Compound; Theory; Remark; Thermochemical reaction threshold ΔE(0 K) [eV]
the gas-phase dissociative ionization e⁻ + SiMe3(O2CH) → SiMe3 + O2CH⁺ (rearranged) + 2 e⁻; ωB97M-V//ωB97X-D3(BJ); not checked against measurements; 12.95
gas-phase dissociative electron attachment e⁻ + RhCp(CO)(N2) → Rh(CO)(N2) + Cp⁻; B2GP-PLYP-D3(BJ)//ωB97X-D3(BJ); not checked against measurements; 1.64
gas-phase dissociative electron attachment e⁻ + ZnMe2(NMe3) → ZnMe(NMe3)⁻ (as loosely held pieces) + CH3; PBE0-D3(BJ)//ωB97X-D3(BJ); not checked against measurements; 2.51
dissociative attachment of a free electron to Ru(O)H (gas phase, products RuO⁻ and H); ωB97M-V//ωB97X-D3(BJ); not checked against measurements; 1.47